* amorphous InGaZnO4 of low density (5.53 g/cm³), In atom (with a share of the trapped electrons; neighbours O at 2.20, 2.24, 2.26 and 2.34 Å; nearest metal Zn at 2.70 Å; 3.88 Å from the defect) at interstitial H (charge -1; as a hydroxyl; nearest metals In at 2.5 Å, In at 2.7 Å, Ga at 2.9 Å, In at 3.0 Å and Ga at 3.0 Å): LAK ΔSCF on r²SCAN geometries (remark: not checked against measurements; a learned potential made the glass; it may ionize in a larger cell; metals trap two of the electrons, and in HSE06 such forms are almost never as stable as charge +1; without the cell's charged background, about 0.2 eV higher per unit of positive charge) In 3d core-level binding energy shift relative to the In average in the defect-free film -0.59 eV
* amorphous In2O3, In atom (with a share of the trapped electrons; neighbours O at 2.16, 2.20, 2.27 and 2.33 Å; nearest metal In at 2.85 Å; 4.42 Å from the defect) at interstitial H (charge -1; as a hydroxyl; nearest metals In at 2.2 Å, In at 2.4 Å, In at 2.5 Å, In at 3.0 Å and In at 3.4 Å): r²SCAN ΔSCF (remark: not checked against measurements; a learned potential made the glass; it may ionize in a larger cell; metals trap two of the electrons, and in HSE06 such forms are almost never as stable as charge +1; without the cell's charged background, about 0.2 eV higher per unit of positive charge) In 3d core-level binding energy shift relative to the In average in the defect-free film -0.40 eV